Simulation summary

O-site P in m-HfO$_2$ (on the O site with 3 Hf neighbours at a mean 2.08 Å, net spin 1 μB at charge +6 and 0 μB at charge +5, in a metastable form at charge +5) was studied in r²SCAN (remark: it has rearranged away from the named sites; one charge is never the lowest (negative U); an unsure charge correction; one vibration describes it poorly; such barriers missed their lab check, and real ones can be far lower), where its classical thermal barrier for electron capture from the 1D configuration-coordinate model, starting charge state +6 equals 2.21 eV. The B-H pair ($\mathrm{B_{Si}}$–$\mathrm{H_{i}}$) in alpha-quartz SiO$_2$ (space group P3$_2$21, #154) (net spin 1 μB at charge -1 and 0 μB at charge -2) was studied in HISS (remark: one charge is never the lowest (negative U); it has rearranged away from the named sites; the pair isn't bound at some charges; one vibration describes it poorly; such barriers missed their lab check, and real ones can be far lower), where its classical thermal barrier for electron capture from the 1D configuration-coordinate model, starting charge state -1 equals 0.02 eV, its Marcus activation energy for electron capture by the defect in charge state -1 equals 0.01 eV and its non-radiative hole-capture barrier by Marcus theory, starting from charge state -2 equals 0.99 eV. Within r²SCAN, the Se–vacancy pair ($\mathrm{Se_{Si}}$–$\mathrm{V_{Si}}$) in diamond cubic Si (net spin 2 μB at charge 0 and 1 μB at charge -1) (remark: the spin is unsure; one charge would lose its carrier to a band; such barriers missed their lab check, and real ones can be far lower) is found to have a classical thermal barrier for electron capture from the 1D configuration-coordinate model, starting charge state 0 of 0.06 eV. Pt on Ga's site in beta-Ga2O3 (space group C2/m) (on the Ga site with 6 O neighbours at a mean 2.00 Å, net spin 0 μB at charge +1 and 1 μB at charge 0) was studied in r²SCAN (remark: the host also self-traps holes; such barriers missed their lab check, and real ones can be far lower), where its E$_b$,p (classical, CC diagram, q = 0 before capture) equals 0.34 eV. Within HSE, the In-vacancy pair ($\mathrm{In_{Ga}}$–$\mathrm{V_{N}}$) in wurtzite GaN (net spin 0 μB at charge +3 and 1 μB at charge +2) (remark: from an extrapolated curve; such barriers missed their lab check, and real ones can be far lower) is found to have a classical thermal barrier for electron capture from the 1D configuration-coordinate model, starting charge state +3 of 1.31 eV. Within HISS, Au on Si's site in 4H-SiC (space group P63mc) (on the hexagonal site of Si, net spin 1 μB at charge -2 and 0 μB at charge -3) (remark: such barriers missed their lab check, and real ones can be far lower) is found to have a classical thermal barrier for electron capture from the 1D configuration-coordinate model, starting charge state -2 of 0.15 eV and a Marcus activation energy for electron capture by the defect in charge state -2 of 0.15 eV. Within HSE, Os on Si's site in beta-Si3N4 (space group P63/m) (net spin 2 μB at charge -4 and 1 μB at charge -5, in a metastable form at charge -5) (remark: one charge is never the lowest (negative U); the spin is unsure; an unsure charge correction; such barriers missed their lab check, and real ones can be far lower) is found to have a classical thermal barrier for electron capture from the 1D configuration-coordinate model, starting charge state -4 of 0.09 eV and a Marcus activation energy for electron capture by the defect in charge state -4 of 0.06 eV. Within HISS, the vacancy-H pair ($\mathrm{V_{Zn}}$–$\mathrm{H_{i}}$) in monoclinic ZnGaInO$_4$ (space group P2/m, #10) (with its cations ordered, net spin 1 μB at charge +2 and 0 μB at charge +1) (remark: the carrier changes its orbital on the way; such barriers missed their lab check, and real ones can be far lower) is found to have a classical thermal barrier for electron capture from the 1D configuration-coordinate model, starting charge state +2 of 0.61 eV, a Marcus activation energy for electron capture by the defect in charge state +2 of 0.73 eV and a non-radiative hole-capture barrier by Marcus theory, starting from charge state +1 of 0.04 eV.